With transition-state theory on rev-vdW-DF2//r2SCAN+rVV10, we obtain for the reaction [C4H9S]* + SiH(NMe2)3 → NMe2* + [C4H9S]SiH(NMe2)2 (SiH(NMe2)3 = tris(dimethylamino)silane) at a full inhibitor layer of butanethiol (bound by BuSH → C4H9S* + ½ H2; 5.7 per nm²), less one molecule per cell, on Ru (0001), bare (lateral cell area 1.57 nm², under 10 Pa of gas) (remark: not checked against measurements; from a constrained structure, not a true saddle; the final products' energy is unknown; with estimated vibrations) a log₁₀ of the net reaction rate per surface site (s⁻¹) at 150 °C, side reactions ignored of -54.7, a log₁₀ of the net reaction rate per surface site (s⁻¹) at 250 °C, side reactions ignored of -45.0 and a log₁₀ of the net reaction rate per surface site (s⁻¹) at 350 °C, side reactions ignored of -38.4.